zinc-blende gallium arsenide, Sn_Ga-N_As pair, charge 0, spin 1/2, about C3v symmetry, nucleus: As with 3 Ga at 2.45 to 2.46 Å and 1 Sn at 2.67 Å, 4.31 Å from the atom with the most spin, mean of 3 alike; DD-PBE0 on HSE06 geometries (remark: a mean over unlike nuclei or directions; the isotropic part lacks core polarization); ⁷⁵As isotropic hyperfine coupling constant a_iso: 119 MHz; axial component T of the As-75 hyperfine tensor (A∥ = a_iso + 2T): 24.0 MHz
precursor complex in the gas-phase ligand metathesis of HfH2(CH3O)2 with AlH3 giving HfH3(CH3O) and AlH2(CH3O), singlet; ωB97M-V//ωB97X-D3(BJ) (remark: not checked against measurements); enthalpy at 298 K with respect to the infinitely separated reactants: -144.2 kJ mol⁻¹
amorphous In-Ga mixed oxide with a molar In-to-Ga ratio of 2:1, O atom (of a hydroxyl; neighbours In at 2.09 Å (which has 5 O), In at 2.12 Å (6 O); H at 0.981 Å; 0.98 Å from the defect) at an O vacancy holding two H (charge +2; as one H on metal and a hydroxyl; the missing O was bonded to 2 In and 2 Ga; nearest metals Ga at 1.9 Å, In at 2.2 Å, In at 2.3 Å, Ga at 3.3 Å and Ga at 3.5 Å); r²SCAN (remark: such values missed their lab check; a learned potential made the glass; the sign means little, as η is near 1); electric quadrupole coupling constant C_Q of the O-17 nucleus: 6.26 MHz; EFG tensor asymmetry: 0.86
the gas-phase ligand exchange SiCl2(CH3)2 + Al(CH3)3 → SiCl(CH3)3 + Al(CH3)2Cl; CCSD(T)//ωB97X-D3(BJ) (remark: not checked against measurements); enthalpy of the singlet transition state relative to the separated reactants at 298 K: 91.4 kJ mol⁻¹
amorphous Ga-Zn mixed oxide with a molar Ga-to-Zn ratio of 5:1, O atom (bonded to 3 Ga; 3.47 Å from the defect) at interstitial H (charge -1; as a hydroxyl; nearest metals Ga at 2.3 Å, Ga at 2.5 Å, Ga at 2.6 Å, Zn at 2.7 Å and Ga at 2.9 Å); r²SCAN (remark: not checked against measurements; a learned potential made the glass; metals trap two of the electrons; without the cell's charged background, about 0.2 eV higher per unit of positive charge; with the core hole its sign may differ); initial-state O 1s core-level shift (CLS) from the mean O binding energy in the defect-free film: -0.21 eV; initial-state O 1s core-level binding energy shift relative to the same atom in the defect-free structure: 0.02 eV
N on O's site near the interface of amorphous SiO2 on amorphous InGaZnO4 (model 2), 3.5 Å into the amorphous InGaZnO4 from interface 1; HSE (remark: one site in one model; one charge is only metastable; the glass itself may hold the carrier; includes a wider rearrangement of the stack; an unsure charge correction; this method missed its lab check); (+5/+4) charge transition level above the a-InGaZnO4 VBM: 2.79 eV; (+4/+3) charge transition level above the a-InGaZnO4 VBM: 3.09 eV
wurtzite Al0.67Sc0.33N(0001) film sandwiched between Ti-terminated TiN(111) electrodes under short-circuit conditions, 8 cation planes thick, ordered alloy with zigzag chains of the rarer cation, rock-salt TiN strained to fit the film, single domain, with Mg in place of all the outermost cations at its top interface, at the top electrode; r2SCAN+rVV10 (remark: this method missed its lab check; the electrode is strained by up to 5.6%; an interface reacted; includes any change in the interface's bonding); switching-induced shift of the electron injection barrier (P away from minus toward the electrode): 0.38 eV; effective interfacial screening length: 0.015 Å
amorphous multicomponent oxide with In, Ga and Zn cations in a mole ratio of 5:1:6, Zn atom (bonded to 4 O; 3.37 Å from the defect) at interstitial H (charge -1; as a hydroxyl; nearest metals Zn at 2.6 Å, In at 2.7 Å, Ga at 2.8 Å, Zn at 2.8 Å and In at 2.8 Å); r²SCAN (remark: such values missed their lab check; a learned potential made the glass; it may ionize in a larger cell; metals trap two of the electrons, and in HSE06 such forms are almost never as stable as charge +1); ⁶⁷Zn C_Q: 20.6 MHz; EFG tensor asymmetry: 0.72